Calculated properties

carborundum (SiC) (space group P6₃/mmc) by r2SCAN+D3(BJ) (remark: doubtful: it includes the strain energy of another functional's geometry) -> energy per atom referenced to the P63mc structure 830.6 meV per atom